First-principles data

Compound, Space group, Case, Functional, Result
rhombohedral NiSbSn, R-3m, "Bi_Sb, 1 out of 8", PBEsol+DMFT, max. long-lived d moment (PM state) 0.053 Bohr magnetons; maximum short-time (τ = 0) d-shell moment 0.957 Bohr magnetons
tetragonal AlO₂SY, P4mm, "neutral V_S, relative to the pure elements, supercell of 40 atoms", MACE-MPA-0 (machine-learned potential), formation enthalpy 4.40 eV
cubic Ni₃Se₄V, P-43m, -, PBEsol+DMFT, max. long-lived d moment (PM state) 0.238 Bohr magnetons; maximum short-time (τ = 0) d-shell moment 1.835 Bohr magnetons
monoclinic Al₄Cu₄Mo₃, Cm, "Ag_Cu (site 4 of 4), 1 out of 12", r2SCAN meta-GGA, ΔE_sub 0.90 eV